Crystal & Symmetry & Method & Remark & ΔE_f [eV/atom] \\
\hline
C3 Ta1 V2 W3 & No. 156 & rSCAN & - & -0.4 \\
Cs1 I3 Rb2 & No. 164 & PET-MAD-S 1.6 (machine-learned potential) & - & -1.9 \\
BSe & P-3m1 & DFT-HSE06 & doubtful: it includes the strain energy of another functional's geometry & -0.2 \\
Ga4 Hf1 Sc3 Ta4 & No. 107 & DFT-PBEsol & - & -0.4 \\
Ag5 Au1 & No. 189 & PET-OMat-S (machine-learned potential) & - & 0.0 \\
Ag1 Ir2 Zn4 & No. 65 & SevenNet-l3i5 (machine-learned potential) & - & -0.2 \\
Br1 Cl3 Pb4 Te2 & No. 8 & DFT (LDA) & doubtful: it includes the strain energy of another functional's geometry & -0.8 \\
Zr2TiO & C2/c & SevenNet-l3i5 (machine-learned potential) & - & -1.4 \\
Au2 Bi2 Cs1 K2 Rb1 & No. 6 & AM05 & doubtful: it includes the strain energy of another functional's geometry & -0.4 \\
BiCuOTe & P4/nmm & LAK & doubtful: it includes the strain energy of another functional's geometry & -0.6 \\
Al2 In3 P5 & No. 119 & PET-OMat-S (machine-learned potential) & - & -0.4 \\
N8 Si3 Zr3 & No. 166 & MACE-MPA-0 (machine-learned potential) & - & -1.0 \\